LaYGa2O6 (R32), at 15 GPa by PBE → change in volume -7.379 %
Pb2ZrTiO6 (P4/mmm), at 3 GPa by r2SCAN → change in volume -1.621 %
Ta2NbVC3 (R3m), at 15 GPa by PBEsol → change in volume -4.857 %
α-Pt2Si, at 2.5 GPa by PBE → change in volume -1.166 %
MnCo2 (P-3m1), at 2.5 GPa by LDA → change in volume -0.763 %
Bi2ScAlO6 (P4/mmm), at 6 GPa by PBE → change in volume -3.344 %
Sr2NbZrO6 (P4/mmm), at 10 GPa by PBEsol → change in volume -5.004 %
Al2Cu (I4/mmm), at 3 GPa by PBEsol → change in volume -2.653 %
TaSn2S3Se3 (P3m1), at 1 GPa by PBE+D3(BJ) → change in volume -2.656 %
CdCl2-type NiCl2 (R-3m), at 3 GPa by PBE+D3(BJ) → change in volume -8.001 %
1T-PdTe2, at 6 GPa by r2SCAN → change in volume -8.237 %
LaAgOSe (I41md), at 4 GPa by PBEsol → change in volume -4.646 %